At the hybrid DFT (HSE06) level, a neutral yttrium-site vacancy in SrCa2YSe4 (space group P2/m, #10) (32-atom cell, chemical potentials of the pure elements) (remark: doubtful: it includes the strain energy of another functional's geometry) shows a formation energy of 0.8 eV.

At the hybrid DFT (HSE06) level, a neutral scandium-site vacancy (11-fold site) in Sc4RuRh2Sn (space group R-3m, #166) (32-atom cell, chemical potentials of the pure elements) (remark: doubtful: it includes the strain energy of another functional's geometry) shows a formation energy of 2.5 eV.

According to DFT (LDA), a neutral interstitial hydrogen atom in NbCuAl (space group I4mm, #107) (27-atom cell, chemical potentials of the pure elements) (remark: doubtful: it includes the strain energy of another functional's geometry) has a formation energy of -0.3 eV.

According to DFT (r2SCAN), a neutral copper antisite on the aluminum site in RhPdCuAl (space group F-43m, #216) (32-atom cell, chemical potentials of the pure elements) has a formation energy of 2.6 eV.